According to DFT-HSE06, chalcopyrite CdSiAs2 (space group I-42d) (at 1 GPa) has a ΔV/V_0 of -1.391 %.